First-principles data

PBEsol gives the neutral S vacancy in a sheet of ZrS₂ (36-atom supercell) a vacuum work function of 5.17 eV.